According to r2SCAN+rVV10 with HSE06 band edges, Al(111) (Fm-3m) on top of BN(0001) (P6_3/mmc) (remark: this method failed a lab check: a barrier's change between two metals on one substrate) has an electron barrier of 2.62 eV and a hole barrier of 2.89 eV. According to r2SCAN+rVV10 with HSE06 band edges, Al(111) (Fm-3m) on top of Ba2Bi2O5(100) (P2_1/c) (remark: this method failed a lab check: a barrier's change between two metals on one substrate) has an electron barrier of 0.45 eV and a hole barrier of 2.28 eV. According to r2SCAN with HSE06 band edges, Sc3Si5 on top of Si(100), with segregated Mo (remark: this method failed its lab check) has an electron barrier of 0.03 eV and a hole barrier of 1.09 eV. At the r2SCAN+rVV10 with HSE06 band edges level, TaO2(110) (P4_2/mnm) on top of SrAu2O4(112) (I4_1/a) (remark: this method failed a lab check: a barrier's change between two metals on one substrate) shows an electron barrier of 1.61 eV and a hole barrier of 1.52 eV. At the r2SCAN with hybrid band edges level, a-Al0.6Mg0.4O1.3/4H-SiC (remark: a learned potential made the glass; this method failed a lab check: barrier for electrons) shows an electron barrier of 0.951 eV. At the r2SCAN+rVV10 with HSE06 band edges level, the Ta(110)/polar orthorhombic hafnia-type ZrO2(110) interface shows an electron barrier of 1.35 eV. At the r2SCAN with HSE06 band edges level, Ag on Ga2AsSb(001) (remark: this method failed a lab check: a barrier's change between two contacts on one III–V crystal; this method failed a lab check: a barrier's change between two nitrides or other such compounds on Si or Ge) shows an electron barrier of 0.23 eV and a hole barrier of 0.19 eV. At the r2SCAN with HSE06 band edges level, ScCu on top of Ge(111) (remark: this method failed its lab check) shows an electron barrier of 0.18 eV and a hole barrier of 0.47 eV. At the r2SCAN+rVV10 with HSE06 band edges level, As(0001) (R-3m) on top of SiO2(01-11) (P3_221) (remark: this method failed a lab check: a barrier's change between two metals on one substrate) shows an electron barrier of 3.19 eV and a hole barrier of 4.68 eV. According to r2SCAN+rVV10 with HSE06 band edges, Ni(111)/single-layer WS2 (remark: this method failed a lab check: a barrier's change between two contacts, against spectra) has an electron barrier of 0.819 eV and a hole barrier of 1.247 eV. According to r2SCAN+rVV10 with HSE06 band edges, R-3m PtCoO2(0001) on Pnma K2SO4(100) (remark: this method failed a lab check: a barrier's change between two metals on one substrate) has an electron barrier of 2.22 eV and a hole barrier of 5.36 eV. According to r2SCAN+rVV10 with HSE06 band edges, TiAl3(001) (I4/mmm) on top of BaO(100) (Fm-3m) (remark: this method failed a lab check: a barrier's change between two metals on one substrate) has an electron barrier of 0.09 eV and a hole barrier of 3.14 eV. According to r2SCAN+rVV10 with HSE06 band edges, Os(0001) on Sr-ended SrZrO3(101) (orthorhombic perovskite structure) has an electron barrier of 2.15 eV. At the r2SCAN with HSE06 band edges level, Ni3B on 3C-SiC(001) (remark: this method failed its lab check) shows an electron barrier of 0.58 eV and a hole barrier of 1.64 eV. According to r2SCAN with HSE06 band edges, Lu on InAlAs2(001) (remark: this method failed a lab check: a barrier's change between two contacts on one III–V crystal; this method failed a lab check: a barrier's change between two nitrides or other such compounds on Si or Ge) has an electron barrier of -0.01 eV and a hole barrier of 1.37 eV. According to r2SCAN with HSE06 band edges, Mo2B on top of In2AsP(001) (remark: this method failed its lab check) has an electron barrier of 0.13 eV and a hole barrier of 0.62 eV.